First-principles data

crystal & symmetry & system & theory & remark & result \\
\hline
Li₂AgNbO₄ & P-6m2, hexagonal & - & DFT-PBEsol & - & cell length a 3.502 Å; length of lattice vector c 9.585 Å; calculated density 4.544 g cm⁻³; average nearest-neighbor distance 1.991 Å; minimum first-shell distance around O 1.895 Å; maximum distance from O to its first-shell neighbors 2.089 Å \\
TaSbSe₅ & I4mm, tetragonal & - & DFT-PBE & - & calculated density 3.523 g cm⁻³; average nearest-neighbor distance 2.510 Å; cell length a 6.609 Å; length of lattice vector c 15.05 Å; average Se-site bond length (2 nearest neighbors) 2.662 Å \\
molybdenum diselenide & - & 2D slab, +2.4% uniaxial strain in its plane, at right angles to a shortest lattice vector & Stillinger-Weber (force field) & - & E_strain 5.738 meV per atom; uniaxial membrane stress (negative in compression) 2.404 N/m \\
WNbS₂Se₂ & P-6m2, hexagonal & - & GFN1-xTB (tight binding) & without LO-TO splitting & ω_max(Γ) 433 cm^-1 \\